First-principles data

At the BEEF-vdW level, Ru3Co2Ni2 in Cm (remark: doubtful: it includes the strain energy of another functional's geometry) shows a heat of formation of 0.18 eV atom⁻¹.

At the HSE level, RbTlAu2I4 in I222 shows a calculated lowest direct bandgap of 3.737 eV.

According to GGA-PBEsol, CoNi5Ga2 in I4/mmm has a heat of formation of -0.27 eV atom⁻¹.

According to GGA-PBEsol, the (100) surface of InGaTe3 in C2 (6.4 Å slab) has an IP of 5.23 eV.

At the HSE level, the (110) surface of La5SnTe4 in I4/m (14.4 Å slab) shows a calculated energy band gap of 0.00 eV.

According to GGA-PBEsol, the (10-10) surface of Nb2CrFe3 in P63/mmc (8.3 Å slab) has an electron work function of 4.28 eV.

At the r²SCAN level, the (100) surface of CsCo2P2 in I4/mmm (5.5 Å slab) shows a calculated energy band gap of 0.00 eV.

At the EV93 level, rock-salt NbC in Fm-3m shows an electronic density of states near the Fermi level (within about 0.4 eV) of 0.375 states/eV per atom.